Simulation summary

Bi₂FeF₈ (C2/m, monoclinic) was studied in r2SCAN+U, where its log moment slope with log volume equals 0.00 and its hydrostatic bulk modulus equals 61.5 GPa.
C₆H₄BaN₂O₅ (P1̄, triclinic) was studied in r2SCAN+rVV10, where its formation energy equals -0.7 eV/atom.
W2RhPt (P4/mmm) was studied in r²SCAN, where its permittivity at 633 nm (ε1) equals 1.5 and its permittivity at 633 nm (ε2) equals 37.
Rb₂MnCr₂Se₆ (C2/m, monoclinic) was studied in HSE, where its computed band gap equals 0.6 eV.
Within HSE, Ni₃Sb₂ (Ibam, orthorhombic) is found to have a computed band gap with spin-orbit coupling of 0.00 eV.
RhPt₄ (I4/m, tetragonal) was studied in r²SCAN, where its absorption of a small sphere in water (400 to 700 nm) equals 9.9 μm²/μm³ and its absorption of a small sphere in water (700 to 1350 nm) equals 2.0 μm²/μm³.
Within r2SCAN+rVV10, Rb5TlS4 (Pmmn) is found to have a computed least direct gap with spin-orbit coupling of 1.97 eV.
Within r2SCAN+rVV10, C₂₀H₂₆N₄O₆ (P1̄, triclinic) is found to have an electron mass (along a) of 1.9 m_e.